| Compound | Symmetry | Case | Theory | Remark | N↑ − N↓ summed over all Hf atoms [electrons] | N↑ − N↓ summed over all O atoms [electrons] |
|---|---|---|---|---|---|---|
| HfO2 | Pca21 | interstitial O next to interstitial O, charge -1, spin 1/2, about C1 symmetry | DD-PBE0 on HSE06 geometries | this charge is never the stable one; the electron may be partly the host's own | -0.01 | 1.01 |